Computed values

Calculations on H interstitial in amorphous InGaZnO4 (cooling rate 3 K/ps) (mean across sites, E_F at CBM, reservoir ½H2) with HISS (remark: a learned potential made the glass; not checked against measurements) yield an energy required to form the defect in charge state +1 of -0.37 eV and an E_form at charge -1 (only hydride sites included at charge -1) of 0.82 eV. Calculations on a T-phase (P42/nmc) Hf0.5Zr0.5O2 (001) film with 6 layers of metal ions and vacuum on both sides (indexed with a = 3.6 Å, b = 3.6 Å, c = 5.2 Å, alternating Hf/Zr layers, coverage of 4 H2O per 26 Å² surface cell on each side) with one-shot HSE06 on r²SCAN+rVV10 orbitals and geometries (remark: the same calculation in r2SCAN+rVV10 missed its lab check; the film left that phase as it relaxed, and what it became depends on the search) yield an E_ads per H2O on the clean slab (negative if exothermic) of -0.861 eV. Calculations on monoclinic (P21/c) HfO2 with Ce on 6.25% of the cation sites (clamped to the polar phase's (111) plane at +2% biaxial strain, in its own lowest orientation, one quasi-random Hf30Ce2O64 cell) with DFT (r2SCAN) (remark: not checked against measurements) yield a relative energy with respect to the ferroelectric Pca2_1 film of -9.0 meV per formula unit. Calculations on the aqueous cleavage of the Zn-O bond of Zn(OH)(H2O)2-OIn(OH)2(H2O) (a cluster model of an oxide of In, Ga, Zn or Sn, such as IGZO or ITO) by HCl (3 further explicit waters, etchant at 1 mol/L, its parts already together, a path on which the metal first binds the new group) with ωB97M-V/C-PCM//B3LYP-D4 (remark: this method missed its lab check; the change with temperature is unreliable; the metal has fewer neighbors than in many solids, so may react far more easily than its film; the metal may hold too few waters; ωB97M-V's barriers on metals are below measured ones; forms with a further bridge, which can be much lower, were left out) yield a log10 of the pseudo-first-order Eyring rate constant per bond in s⁻¹ at 80 °C and 1 mol/L preassociated etchant of 9.5. With r²SCAN+rVV10, we obtain for an Al atom (in C2H6Al; bonded to 2 C, and to 2 O of the surface) of reacted AlMe3 (split into C2H7AlO (with OH from the slab, on O) and CH3 (on Si)) on silicon (100) surface (2×1) whose dimers each carry one hydrogen atom and one OH group, with all the groups on the same side of the row (adsorbed at a surface density of 0.85 × 10¹⁴ per cm²) (remark: other products may be lower) a minimum Al–C bond length of 1.96 Å, a longest Al–C bond length of 1.97 Å, a shortest adsorbate–surface Al–O distance of 1.75 Å, a d_max(Al–O_surf) of 1.93 Å and a vertical offset Δz from the highest non-H atom of the pre-adsorption surface of 0.9 Å. Calculations on a Cl atom (bonded to Al of the surface) of the adsorbed product of the step MoCl4* → MoCl3* + Cl* (earlier: MoCl5 dissociates at its bond to Cl) on bare Al(111) slab (adsorbed at a surface density of 0.91 × 10¹⁴ per cm²) with r²SCAN+rVV10 (remark: the product may have lower forms) yield a Cl(adsorbate)-Al(surface) bond distance of 2.11 Å and a vertical offset Δz from the highest non-H atom of the pre-adsorption surface of 3.5 Å. Calculations on the Ge_Si–V_Si center in 4H-SiC [P6_3mc] (at the global minimum of its migration energy profile) with DFT (PBEsol) (remark: a rival form or path lies close; the pair may not be bound; not checked against measurements) yield a relaxation volume at charge -2, Fermi level at the top of the valence band of 5.9 Å^3 and a charge-state -2 relaxation volume, Fermi level pinned to the conduction band edge of 5.5 Å^3. With r²SCAN+rVV10, we obtain for the band of the Si-O stretch of O bonded to Hf and Si (mixed with the Hf-O stretch of O bonded to Hf and Si; one mode per cell) at the reacting site before the step Hf-O-H* + HfCl4 → Hf-O-HfCl3* + HCl (earlier: HfCl4 binds at O-H and loses Cl as HCl, then H2O replaces the grafted group's Cl with OH, releasing HCl (three times)) on α-cristobalite SiO2(101) surface with 4.9 single silanol groups per nm² (simulation cell of 1.6 nm²) (remark: such values missed their lab check in r2SCAN+rVV10) a harmonic frequency ω of 1052 cm-1 and a ν̃_harm with H replaced by ²H of 1046 cm-1. With DFT (r2SCAN), we obtain for an O atom (bonded to 4 In; to 3 In without the defect; 3.94 Å from the defect) at interstitial H (charge -1; as H on metal; nearest metals In at 1.8 Å, In at 1.9 Å, In at 3.2 Å, In at 3.3 Å and In at 3.4 Å) in glassy In2O3 (remark: not checked against measurements; a learned potential made the glass; usually not the lowest form at this charge; includes a lasting rearrangement of the glass; without the cell's charged background, about 0.2 eV higher per unit of positive charge; with the core hole its sign may differ) an initial-state O 1s core-level binding energy shift relative to the O average in the defect-free film of -0.25 eV and an initial-state ΔBE(O 1s) vs. the same atom without the defect of 0.46 eV. Calculations on P at the Σ9 symmetric tilt GB in bcc Mo with boundary plane (221) and tilt axis [1-10] (occupying Mo lattice sites, 3.36 solutes per nm²) with DFT (r2SCAN) yield a closest P-Mo approach of 2.34 Å, a Bader partial charge on the P solute of -1.12 e and an increase in normal expansion over the pure, solute-free grain boundary of -0.19 Å. With DFT (PBEsol), we obtain for the band of the bend of OH bonded to two Hf (the lower in wavenumber of 2 such; 4 modes per cell) on aminated monoclinic HfO2(001), with 3.8 bridging NH2 and 3.8 bridging OH per nm² (1.1 nm² cell) (remark: such values missed their lab check in r2SCAN+rVV10) a mean harmonic wavenumber weighted by IR intensity of 887 cm-1. With r²SCAN + a Boltzmann size-effect model, we obtain for C54 TiGe2 ((001) surface on top, current in-plane and orthogonal to [110], single-crystal, purely diffuse surfaces, axes labelled a shortest, c longest) (remark: not checked against measurements; its bulk resistivity comes from a calculation that missed its lab check) a resistivity of a 5 nm wide square wire at 295 K of 36.8 micro-ohm cm, a resistivity of a 10 nm wide square wire at 295 K of 25.4 micro-ohm cm and a resistivity of a 20 nm wide square wire at 295 K of 19.3 micro-ohm cm. Calculations on interstitial O in amorphous In-Ga-O with an In/Ga atomic ratio of 1/2 (mean across sites, E_F at CBM, reservoir ½O2) with HISS (remark: a learned potential made the glass; not checked against measurements, and a related check on crystals missed) yield an energy required to form the defect in charge state 0 of 0.95 eV and an energy required to form the defect in charge state -2 of -2.29 eV. Calculations on bond cleavage in CH3CH2C* yielding CH3CHC* and H* on the Mo/N-terminated (001) facet of β-phase Mo2N with harmonic transition-state theory on r²SCAN+rVV10//rev-vdW-DF2 (remark: the same calculation in rev-vdW-DF2 missed its lab check on barriers) yield a log10 k_f(200 °C) in s⁻¹ of 10.2, a log10 k_f(300 °C) in s⁻¹ of 10.7, a log10 k_f(400 °C) in s⁻¹ of 11.1 and a log10(k_rev/s⁻¹) at 300 °C, per site at unit coverages of 7.9. With optB86b-vdW on r²SCAN geometries, we obtain for Ag migration by the interstitial mechanism in TiC [Fm-3m] (remark: not checked against measurements) a barrier to long-range 3D migration of 3.90 eV, a dissolution energy of Ag at the rate-limiting saddle point (reference: bulk silver) of 11.55 eV, a relative energy of the true interstitial configuration, referenced to the most stable configuration with the atom on a host site of 3.32 eV and an interstitial migration energy E_m along a path that never takes a substitutional site of 0.83 eV. With DFT (r2SCAN), we obtain for Mg_Al in CuAl2 [I4/mcm] a q_Bader(Mg) of 1.58 e, a local magnetic moment on Mg of 0.0 μB, a relaxation volume of 4.1 Å^3, a d_min(Mg-Cu) of 2.63 Å and a d_min(Mg-Al) of 2.85 Å. With RPBE//r²SCAN+rVV10, we obtain for the reaction EtOH → C2H5O* + H* (by C-H scission; EtOH = ethanol) on Ru(0001) (clean surface) (supercell area of 1.01 nm²) (remark: r2SCAN+rVV10 missed its lab check on barriers) a barrier height measured from the adsorbed state of 0.86 eV and a ΔE‡ relative to the separated reactants of 0.88 eV. Calculations on SiCl2OC(CH3)(CHC(CH3)(O))* → SiClOC(CH3)(CHC(CH3)(O))* + Cl* on Si-terminated CoSi2(111) with optB88-vdW//rev-vdW-DF2 (remark: the same calculation in rev-vdW-DF2 missed its lab check; the top lies below the separated reactants or products) yield an energy barrier for the surface reaction from the adsorbed initial state of 0.06 eV. With RPBE//r²SCAN+rVV10, we obtain for the reaction Al* + 3 F* + 2 THF(g) → Al vacancy + AlF3(THF)2(g) at a top Al atom (originally bonded to 3 O and 3 F) on (0001) surface of fluorinated α-Al2O3, 15.3 F atoms/nm² (cell area 1.37 nm²) (remark: not checked against measurements) an overall energy of reaction per atom etched of 1.04 eV. Calculations on a vacancy of Mo beside a vacancy of Te in free-standing monolayer 2H-MoTe2 with rev-vdW-DF2 (remark: such values missed their lab check) yield a donor level (0/+1) above E_v of -0.02 eV, a donor level (0/+1) below E_c of 1.13 eV, a (+1/0) charge transition level relative to the vacuum level of -5.10 eV, an acceptor level (-1/0) above E_v of 0.60 eV, an acceptor level (-1/0) below E_c of 0.51 eV and a (0/-1) charge transition level relative to the vacuum level of -4.48 eV. With hybrid DFT (HSE06), we obtain for an interstitial H2 molecule in amorphous In-Zn oxide (In:Zn = 5:1) (Fermi level at the conduction band minimum, against H2 gas) (remark: a learned potential made the glass; not checked against measurements) a formation energy SD across sites bordering voids (H2 undissociated, charge state 0) of 0.13 eV. With ωB97M-V//ωB97X-D3(BJ), we obtain for the gas-phase dissociation InCl3(NH3)⁻ → InCl3⁻ + NH3 (remark: not checked against measurements) a 0 K dissociation energy of 0.30 eV. With rev-vdW-DF2//r²SCAN+rVV10, we obtain for (cyclopentadienyl)tris(dimethylamido)hafnium adsorbed on a-Si3N4 surface at coverages of 4.3 nm⁻² for F and 4.3 nm⁻² for NH (supercell area of 1.16 nm²) (remark: not checked against measurements; one patch of a glass that a learned potential made; the adsorbed molecule has a nearly broken bond; the slab has a lower form) a molecular E_ads, negative for exothermic adsorption of -0.91 eV. Calculations on Co_Ge in zinc-blende Ge0.5Si0.5 (chemical potentials referenced to the elemental phases) with r²SCAN with HSE06 band edges (remark: not checked against measurements) yield a defect formation energy with E_F halfway between the VBM and CBM of 1.74 eV and an equilibrium charge state for a mid-gap Fermi level of 0.00 e. With r²SCAN+rVV10//rev-vdW-DF2, we obtain for the dissociation of adsorbed SiH3SiHSiH3 into adsorbed SiH3SiH and SiH3 on the Si-terminated NiSi2(111) surface (remark: the same calculation in rev-vdW-DF2 missed its lab check) an energy barrier for the surface reaction from the adsorbed initial state of 0.56 eV. Calculations on the gas-phase dissociation Si(vinyl)Cl3⁻ → Si(vinyl)Cl2⁻ + Cl with ωB97M-V//ωB97X-D3(BJ) (remark: not checked against measurements) yield a 0 K dissociation energy of 2.73 eV. With r²SCAN+rVV10//rev-vdW-DF2, we obtain for ring-C5 adsorbed on Ir(211) (ring-C5: a ring of bare carbon atoms) (remark: the same calculation in rev-vdW-DF2 missed its lab check) an energy of formation from CH4(g) and H2(g) of 9.76 eV. Calculations on the reaction C4H9S* + H2 → BuSH + H* at a full inhibitor layer of butanethiol (bound by BuSH → C4H9S* + ½ H2; 6.1 per nm²) on Cu(111) (clean surface) (1.48 nm² supercell, gas pressure 10 Pa) with transition-state theory on rev-vdW-DF2//r²SCAN+rVV10 (remark: r2SCAN+rVV10 missed its lab check on layers' densities and losses; a higher saddle may lie on the way) yield a log10 of the rate constant of the reverse reaction in s⁻¹ at 250 °C of 10.1 and a log10 of the reaction probability at 250 °C of -13.0. Calculations on an antiparallel PtS2 homobilayer switching from AbC AcB to AbC BaC stacking by interlayer sliding (in-plane lattice strained +4% along both axes, site letters run upward, cations lowercase and anions uppercase) with r²SCAN+rVV10 (remark: not checked against measurements) yield an in-plane lattice constant held at that of the equally strained single layer of 3.668 Å, a Δ(V_vac,top − V_vac,bottom) of -198.0 mV, a switchable P_2D (half the absolute change in vertical dipole per area) of 0.877 pC/m, a layer-layer binding energy of 20.30 meV Å⁻², a sliding energy barrier of 27.42 meV per unit cell and an area-normalized sliding barrier of 2.353 meV Å⁻². Calculations on the (310) twin boundary in MnP-type NiSi with RPBE (remark: not checked against measurements) yield a γ_GB of 0.774 J m⁻². Calculations on WOBr(ads) on W(110) with detailed balance with unit sticking on optB88-vdW//rev-vdW-DF2 (remark: the same calculation in rev-vdW-DF2 missed its lab check on binding energies) yield a log10 k_des(200 °C) in s⁻¹ of -51.0, a log10 k_des(300 °C) in s⁻¹ of -38.9 and a log10 k_des(400 °C) in s⁻¹ of -30.4. Calculations on the reaction Al-N + H2 → Al-H + H-N of one molecule with one Al-N bond in AlN with an amorphous structure (at one 1.79 Å bond picked for a low product, with the attacked Al bonded to 4 N, and the leaving N to 3 Al at angles of 107° and 136° to the bond, in the product) with r²SCAN+rVV10 (remark: a learned potential made the glass; other bonds change too; the attacked bond doesn't fully break) yield a distance between the attacked Al and the leaving N of 1.93 Å, an Al···H separation of the attacked centre and the guest molecule's attacking atom of 1.73 Å, a distance of the transferred hydrogen from the incoming molecule's attacking hydrogen of 3.15 Å and a N···H distance (leaving atom to transferred atom) of 1.03 Å.